Simulation summary

With r²SCAN, we obtain for the H$_\text{i}$-Zr$_\text{Hf}$ associate in monoclinic HfO$_2$ (μ$_{tot}$(q = 0) = 1 μB, μ$_{tot}$(q = -1) = 0 μB, q = -1 in a metastable atomic configuration) (remark: one charge is never the lowest (negative U); one charge would lose its carrier to a band; from an extrapolated curve; such values missed their lab check) an E(q = -1, R$_{eq}$ of q = 0) − E(q = -1, R$_{eq}$ of q = -1) of 0.44 eV and a dimensionless Huang–Rhys coupling constant S for the defect relaxing in charge state -1 from its charge 0 geometry of 9.4.